- orthorhombic In4IrRuSr2 in Amm2: r²SCAN reflectance at 450 nm 45 %, reflectance at 550 nm 52 %, reflectance at 633 nm 55 %, reflectance at 650 nm 55 %
- monoclinic CuYSrSe3 in P21/m: r2SCAN+rVV10 shifted to the HSE06 gap refractive index at 589 nm for light polarized at 33° to a 2.63, index of refraction along b at a wavelength of 589 nm 2.75, principal refractive index at 589 nm (axis inclined 47° to c) 2.77